Crystal  Symmetry  Case  Theory  Calculated electronic band gap [eV]  expt.
Mg2ZrCu  I4/mmm  -  HSE  0.00  -
AlGaPAs  P3m1  +3% biaxial strain in the (0001) plane, other dimensions held  GW (G0W0@PBE)  1.29  -
ScY3La2S9  P3m1  -  HSE  2.38  -
NiNb7  Im-3m  -  r²SCAN  0.00  -
Pd3SrB  Imma  -  HISS  0.00  -
In2ZnAg  R-3m  -1.2% biaxial strain in the (0001) plane  r²SCAN  0.00  -
Nb6WSi  Pm-3  -  r²SCAN  0.00  -
atokite (SnPd3)  -  -3% biaxial strain in the (001) plane  r²SCAN  0.00  -
HfLu2N2S2  I4/mmm  on the lattice of Ce2HfN2S2  HSE  1.96  -
C15H26O3S  P1  at 1.5 GPa  evGW0@r2SCAN  7.36  -
Sr4SO3  P-43m  -  HSE  3.71  -
carbon ditelluride (CTe2)  Cmce  at 4 GPa  HISS  0.00  -
open-framework Si (Si24)  Cmcm  +1.6% uniaxial strain along [001], other dimensions held  GGA-PBEsol  0.42  unstrained Si (open-framework Si24, Cmcm): band gap = 1.3 eV (quasidirect)
BiIn5Te9  Cm  -  HSE06+D3(BJ)  0.55  -
InRhU  P-62m  -  LDA+SOC  0.00  -
Sn4Fe3  C2/m  -  PBEsol+DMFT  0.00  -
Mg2Ge3ZnS6  P2/m  on the lattice of Mg2Cd3ZnS6  HSEsol  0.00  -
Mg2Hf2C  R-3m  on the lattice of Hf2In2C  HSE  0.00  -
Sn2CaSrO6  P4/mmm  -  mBJ  3.13  -
SnTiO4  P2_12_12_1  on the lattice of TiVO4  HSE  4.67  -
Al3PdIr2Zr3  P-62m  on the lattice of Zr3Co2PdAl3  WC  0.00  -
Cu9Ca2Sr  R-3m  -3% biaxial strain in the (0001) plane, other dimensions held  r²SCAN  0.00  -
BiU2N2  I4/mmm  +1.6% biaxial strain in the (001) plane  GGA-PBEsol  0.00  -
TaCsAs2O8  C2/m  +1% biaxial strain in the (010) plane, other dimensions held  HSE  5.11  -